## B2AsN (No. 8)
DFT (PBEsol) results
E_form: -0.2 eV/atom

## ordered Ge0.375Si0.625 (No. 160), Sb incorporated on the Si sublattice (site 4 of 5), 1-in-20 replacement
DFT (PBE) results
a-axis lattice constant: 3.973 Å
c-axis length: 38.75 Å
average nearest-neighbor distance at the 4-coordinate dopant site: 2.601 Å
volumetric strain based on volume per atom: 1.797 %